Q: What does PBEsol give for the band of the O-H stretch of hydrogen-bonded OH bonded to Hf and Si (one mode per cell) at the reacting site before the step O-HfBr3* + H2S → O-HfBr2(SH)* + HBr (earlier: HfBr4 binds at O-H and loses Br as HBr) on α-cristobalite SiO2(101) with 4.9 single silanols per nm² (1.6 nm² cell) (remark: not checked against measurements; rough, from few k-points)?
A: The infrared intensity per cell, sum of the two in-plane polarizations is 950 km/mol.

Task: estimate the PBEsol result for the band of the symmetric Si-Cl stretch of Cl bonded to Si (mixed with the Si-Si stretch of SiH bonded to two Cl and Si; one mode per cell) at the reacting site after the step SiH2Cl2(g) → SiHCl2* + H* (at an adatom and the nearest rest atom (bare Si and bare Si)) on clean Si(111)-2×2 with adatoms (1.5 nm² cell) (remark: not checked against measurements; the product may have lower forms).
Answer: absolute IR intensity A per cell (E-field perpendicular to the surface) 16 km/mol

Q: What does rev-vdW-DF2 give for the band of the bend of OH bonded to two Hf (the highest in wavenumber of 4 such; 2 modes per cell) at the reacting site after the step (O)2HfCl2* + H2O → (O)2HfCl(OH)* + HCl (earlier: HfCl4 binds at O-H and loses Cl as HCl, then the grafted group loses Cl as HCl to another O-H) on hydroxylated m-HfO2(-111) (2.3 terminal OH and 2.3 μ-OH per nm²) (A_cell = 1.3 nm²) (remark: not checked against measurements; the product may have lower forms)?
A: The absolute IR intensity A per cell (E-field perpendicular to the surface) is 1.3 km/mol.

Task: estimate the r2SCAN+rVV10 result for the band of the O-H stretch of hydrogen-bonded OH bonded to Si (one mode per cell) at the reacting site after the step O-H* + HfCl4 → O-HfCl3* + HCl on β-Si3N4(0001) with 6.0 OH and 6.0 NH per nm² (1.5 nm² cell) (remark: not checked against measurements; the product may have lower forms).
Answer: absolute IR intensity A per cell (E-field perpendicular to the surface) 0.6 km/mol

Task: estimate the rev-vdW-DF2 result for the band of the antisymmetric deformation of CH3 bonded to Sn (6 modes per cell) at the reacting site before the step O-SnMe3* + H2O → O-SnMe2(OH)* + CH4 (earlier: SnMe4 binds at O-H and loses Me as CH4) on a-InGaZnO4 terminated by OH at an areal density of 6.9 nm⁻² (A_cell = 1.2 nm²) (remark: not checked against measurements; one small patch, and a learned potential made the glass).
Answer: absolute IR intensity A per cell (E-field perpendicular to the surface) 7.2 km/mol

Task: estimate the r2SCAN+rVV10 result for the band of the symmetric Mo-F stretch of F bonded to three Mo (one mode per cell) at the reacting site before the step F* + SiF3* → SiF4 (earlier: SiF4 dissociates at its bond to F) on Mo(110) with no preadsorbed species (A_cell = 1.1 nm²) (remark: not checked against measurements).
Answer: absolute IR intensity A per cell (E-field perpendicular to the surface) 0.5 km/mol

Task: estimate the r2SCAN+rVV10 result for the band of the bend of OH bonded to Hf and two La (the highest in wavenumber of 3 such; one mode per cell) at the reacting site before the step O-H* + O-HfCl3* → (O)2HfCl2* + HCl (earlier: HfCl4 binds at O-H and loses Cl as HCl) on hydroxylated (0001) face of La2O3 in the hexagonal phase with an areal density of 10.0 OH per nm² (A_cell = 1.2 nm²) (remark: not checked against measurements; one of several forms of this termination).
Answer: absolute IR intensity A per cell (E-field perpendicular to the surface) 58 km/mol

Q: What does rev-vdW-DF2 give for the band of the Ta-N stretch of N bonded to two C and Ta (2 modes per cell) at the reacting site after the step Ta(NMe2)5 → Ta(NMe2)4* + NMe2* on Ru(0001) with no preadsorbed species (A_cell = 1.0 nm²) (remark: not checked against measurements; the product may have lower forms)?
A: The absolute IR intensity A per cell (E-field perpendicular to the surface) is 6.3 km/mol.

Q: What does PBEsol give for the band of the wag of NH2 bonded to Al (the lower in wavenumber of 2 such; one mode per cell) at the reacting site after the step N-H* + HfCl4 → N-HfCl3* + HCl on AlN(10-10) slab with a single H adsorbed on every top-layer N and a single NH2 on every top-layer Al (A_cell = 0.9 nm²) (remark: not checked against measurements; the product may have lower forms; less sure, as it couples to atoms that were held; rough, from few k-points)?
A: The infrared intensity per cell, sum of the two in-plane polarizations is 90 km/mol.